{"formula": "Fe3Co4", "sg": "I4/mmm", "xc": "DFT-r2SCAN", "net spin moment [μ_B/atom]": 2.28}
{"formula": "ThTlLiTe3", "sg": "Cmcm, #63", "xc": "r2SCAN+rVV10", "6s orbital population per Tl atom (occupied states)": 1.9, "occupied Tl 6s band center relative to the valence band maximum [eV]": -4.55, "6p orbital population per Tl atom (occupied states)": 1.0, "6d orbital population per Th atom (occupied states)": 2.4, "5f orbital population per Th atom (occupied states)": 0.6, "occupied Th 5f band center relative to the valence band maximum [eV]": -0.97}
{"formula": "La3Rh7B2", "sg": "I4/mmm", "xc": "DFT-r2SCAN", "mean La Bader volume [Å^3]": 19.8, "mean Rh Bader volume [Å^3]": 18.6, "mean B Bader volume [Å^3]": 6.8}
{"formula": "Sn3MgBa", "sg": "I4mm, #107", "xc": "DFT-r2SCAN", "absorption cross section per particle volume (C_abs/V) for a small sphere immersed in water, 400 to 700 nm [μm²/μm³]": 13, "absorption cross section per particle volume (C_abs/V) for a small sphere immersed in water, 700 to 1350 nm [μm²/μm³]": 5.0}
{"formula": "CuYbSb", "sg": "P6_3/mmc, #194", "xc": "DFT-r2SCAN", "elastic modulus c11 [GPa]": 144, "elastic modulus c12 [GPa]": 60.7, "elastic modulus c13 [GPa]": 35.6, "elastic modulus c33 [GPa]": 66.7, "elastic modulus c44 [GPa]": 39.6}
{"formula": "Cu3Er2CsS5", "sg": "Cmcm, #63", "xc": "r2SCAN shifted to the HSE06 gap", "static refractive index n(0)": 2.56, "ε_inf": 6.57, "refractive index at 589 nm": 2.78, "birefringence in the long-wavelength limit": 0.068, "Δn(589 nm)": 0.105, "direct-transition absorption onset at α = 1 × 10⁴ cm⁻¹ [eV]": 2.82}
{"formula": "Mg6Pd5Sb", "sg": "Immm", "xc": "DFT-r2SCAN", "electronic density of states at the Fermi level N(EF) [per eV per atom]": 0.29}
{"formula": "AlCoNb6", "sg": "Pm-3, #200", "xc": "DFT-r2SCAN", "remark": "metallic, and in good metals electrons carry most of the heat", "Pugh's ratio B/G": 2.30, "longitudinal speed of sound [km/s]": 5.93, "vt [km/s]": 3.11, "mean sound velocity vm [km/s]": 3.48, "Debye temperature [K]": 404, "κL,min [W/mK]": 1.0}